Calculated properties

a mean-field microkinetic model on rev-vdW-DF2 (worse than guessing on published processes) predicts that thermal ALD of RuAl on Al-terminated RuAl(100) from RuF5, then Al(N(CH3)2)3, then H2 (doses: 10 Pa for 2 s then 100 Pa for 10 s then 100 Pa for 10 s, with 5 s purges) (remark: this model missed its lab check; saturation is unsure, as dense layers rebuild the surface; by-products leave only because the model's crowding weakens their binding; the cycles deposit an excess of the co-reactant's metal, off the film's composition; the amount may depend on the film's assumed reach; the co-reactant alone keeps depositing its own metal; not yet steady; the outcome rests on a by-product's vapour pressure, which is very unsure) has a net Al GPC at 400 °C of 730 atoms/nm².